DFT results

Calculations on WMoC [I-4m2] with PET-OMat-S (machine-learned potential) yield a ΔE_f of 0.0 eV atom⁻¹.
With r2SCAN, we obtain for Pb3Ti2SnO9 [P4mm] a ΔE_f of -2.2 eV atom⁻¹.
Calculations on KLiSe2 [P63/mmc] with LDA (remark: doubtful: it includes the strain energy of another functional's geometry) yield a ΔE_f of -0.8 eV atom⁻¹.
Calculations on WCo7 [P4/mmm] with SevenNet-l3i5 (machine-learned potential) yield a ΔE_f of 0.0 eV atom⁻¹.
Calculations on 4H-SnS2 [P6_3mc] with PBE+D3(BJ) yield a ΔE_f of -0.5 eV atom⁻¹. Experiment gives SnS2 (P-3m1) a formation enthalpy of -154 kJ/mol, or -0.532 eV/atom (298 K).
With LAK, we obtain for BaSrNbPbO6 [Pmmm] (remark: doubtful: it includes the strain energy of another functional's geometry) a ΔE_f of -2.6 eV atom⁻¹.
With PBEsol, we obtain for TaNbCo4 [P-6m2] a ΔE_f of -0.2 eV atom⁻¹.
With LDA, we obtain for TmHg [Pm-3m] a ΔE_f of -0.7 eV atom⁻¹.
Calculations on Pb2MgSe3 [P-3m1] with LDA yield a ΔE_f of -0.7 eV atom⁻¹.
With PET-MAD-S 1.6 (machine-learned potential), we obtain for Ga2BAsSb2 [P3m1] a ΔE_f of 0.0 eV atom⁻¹.
With PET-OMat-S (machine-learned potential), we obtain for VNbAs2Cl2 [P2/m] a ΔE_f of -0.6 eV atom⁻¹.
With rSCAN, we obtain for Zr3NbO8 [R-3m] (remark: doubtful: it includes the strain energy of another functional's geometry) a ΔE_f of -3.4 eV atom⁻¹.
With PBE+U, we obtain for Na4AuCoO5 [Cmcm] a ΔE_f of -1.5 eV atom⁻¹.
With MACE-MPA-0 (machine-learned potential), we obtain for Ba3SrNb2O9 [P-3m1] a ΔE_f of -3.0 eV atom⁻¹.
With PBEsol, we obtain for PdAuSn4Sb4 [C222] a ΔE_f of -0.1 eV atom⁻¹.
Calculations on Sb2GaP3 [Imm2] with PBEsol yield a ΔE_f of 0.0 eV atom⁻¹.